When electrons in Cu4TiS4 (I-42m) is calculated with r2SCAN with spin–orbit coupling, the thermoelectric power at 900 K and a carrier density of 1e+18 cm⁻³ is -772 uV/K, the thermoelectric power at 900 K and a carrier density of 1e+19 cm⁻³ is -578 uV/K, the thermoelectric power at 900 K and a carrier density of 1e+20 cm⁻³ is -381 uV/K and the thermoelectric power at 900 K and a carrier density of 1e+21 cm⁻³ is -196 uV/K.
We ran HSE06 with spin–orbit coupling on electrons in the conduction band of BaCu₂SiTe₄ (I222) and found that its thermoelectric power at 900 K and a carrier density of 1e+18 cm⁻³ is -281 uV/K, its thermoelectric power at 900 K and a carrier density of 1e+19 cm⁻³ is -289 uV/K and its thermoelectric power at 900 K and a carrier density of 1e+20 cm⁻³ is -121 uV/K.
When electrons in Ag2SiS3 (Cc) is calculated with HSE06 with spin–orbit coupling, the thermoelectric power at 900 K and a carrier density of 1e+18 cm⁻³ is -456 uV/K, the thermoelectric power at 900 K and a carrier density of 1e+19 cm⁻³ is -262 uV/K and the thermoelectric power at 900 K and a carrier density of 1e+20 cm⁻³ is -102 uV/K.
When holes in DyCuSn (P63/mmc) is calculated with DFT-HSE06, the thermoelectric power at 900 K and a carrier density of 1e+18 cm⁻³ is -10 uV/K, the thermoelectric power at 900 K and a carrier density of 1e+19 cm⁻³ is -10 uV/K, the thermoelectric power at 900 K and a carrier density of 1e+20 cm⁻³ is -10 uV/K and the thermoelectric power at 900 K and a carrier density of 1e+21 cm⁻³ is -10 uV/K.
We ran r2SCAN with spin–orbit coupling on electrons in the conduction band of YSbS₃ (P2₁/m) (remark: The undoped crystal's own electrons and holes change the coefficient by 10 μV/K or more up to 10¹⁸ per cm³ at 900 K, and the second set's often at heavier doping and lower temperature too. Those values hang on the gap, and on giving electrons and holes the same relaxation time. r2SCAN usually makes a gap too narrow. HSE06 gives these bands a gap of 1.36 eV) and found that its thermoelectric power at 900 K and a carrier density of 1e+18 cm⁻³ is -530 uV/K, its thermoelectric power at 900 K and a carrier density of 1e+19 cm⁻³ is -476 uV/K, its thermoelectric power at 900 K and a carrier density of 1e+20 cm⁻³ is -279 uV/K and its thermoelectric power at 900 K and a carrier density of 1e+21 cm⁻³ is -78 uV/K.
When p-type transport in γ-manganese tetraphosphide is calculated with HSE06 with spin–orbit coupling, the thermoelectric power at 900 K and a carrier density of 1e+18 cm⁻³ is 750 uV/K, the thermoelectric power at 900 K and a carrier density of 1e+19 cm⁻³ is 553 uV/K, the thermoelectric power at 900 K and a carrier density of 1e+20 cm⁻³ is 358 uV/K and the thermoelectric power at 900 K and a carrier density of 1e+21 cm⁻³ is 188 uV/K.
When electrons in the conduction band of Bi₃AlO₆ (Cmc2₁) is calculated with HSE06 with spin–orbit coupling, the thermoelectric power at 900 K and a carrier density of 1e+18 cm⁻³ is -720 uV/K, the thermoelectric power at 900 K and a carrier density of 1e+19 cm⁻³ is -522 uV/K, the thermoelectric power at 900 K and a carrier density of 1e+20 cm⁻³ is -324 uV/K and the thermoelectric power at 900 K and a carrier density of 1e+21 cm⁻³ is -133 uV/K.
We ran DFT-HSE06 on electrons in the conduction band of A-type promethium oxide and found that its thermoelectric power at 900 K and a carrier density of 1e+18 cm⁻³ is -695 uV/K, its thermoelectric power at 900 K and a carrier density of 1e+19 cm⁻³ is -497 uV/K, its thermoelectric power at 900 K and a carrier density of 1e+20 cm⁻³ is -305 uV/K and its thermoelectric power at 900 K and a carrier density of 1e+21 cm⁻³ is -155 uV/K.
We ran r2SCAN with spin–orbit coupling on p-type transport in CsCl-type IrAl (remark: The undoped crystal's own electrons and holes change the coefficient by 10 μV/K or more up to 10²¹ per cm³ at 300 K, up to 10²¹ at 600 K and up to 10²¹ at 900 K, and the second set's often at heavier doping and lower temperature too. Those values, of which some even have their sign reversed, hang on the overlap, and on giving electrons and holes the same relaxation time. HSE06 gives these bands no gap) and found that its thermoelectric power at 900 K and a carrier density of 1e+18 cm⁻³ is -10 uV/K, its thermoelectric power at 900 K and a carrier density of 1e+19 cm⁻³ is -10 uV/K, its thermoelectric power at 900 K and a carrier density of 1e+20 cm⁻³ is -9 uV/K and its thermoelectric power at 900 K and a carrier density of 1e+21 cm⁻³ is -3 uV/K.
When electrons in the conduction band of LiYSiO₄ (P2₁/c) is calculated with r2SCAN with spin–orbit coupling, the thermoelectric power at 900 K and a carrier density of 1e+18 cm⁻³ is -576 uV/K, the thermoelectric power at 900 K and a carrier density of 1e+19 cm⁻³ is -379 uV/K, the thermoelectric power at 900 K and a carrier density of 1e+20 cm⁻³ is -191 uV/K and the thermoelectric power at 900 K and a carrier density of 1e+21 cm⁻³ is -49 uV/K.
We ran r2SCAN with spin–orbit coupling on electrons in the conduction band of CuRhSnS₄ (Imma) (remark: The undoped crystal's own electrons and holes change the coefficient by 10 μV/K or more up to 10¹⁹ per cm³ at 900 K, and the second set's often at heavier doping and lower temperature too. Those values hang on the gap, and on giving electrons and holes the same relaxation time. r2SCAN usually makes a gap too narrow. HSE06 gives these bands a gap of 1.55 eV) and found that its thermoelectric power at 900 K and a carrier density of 1e+18 cm⁻³ is -445 uV/K, its thermoelectric power at 900 K and a carrier density of 1e+19 cm⁻³ is -491 uV/K, its thermoelectric power at 900 K and a carrier density of 1e+20 cm⁻³ is -309 uV/K and its thermoelectric power at 900 K and a carrier density of 1e+21 cm⁻³ is -137 uV/K.
We ran DFT-HSE06 on electrons in the conduction band of KPrS₂ (R-3m) and found that its thermoelectric power at 900 K and a carrier density of 1e+18 cm⁻³ is -678 uV/K, its thermoelectric power at 900 K and a carrier density of 1e+19 cm⁻³ is -480 uV/K, its thermoelectric power at 900 K and a carrier density of 1e+20 cm⁻³ is -285 uV/K and its thermoelectric power at 900 K and a carrier density of 1e+21 cm⁻³ is -116 uV/K.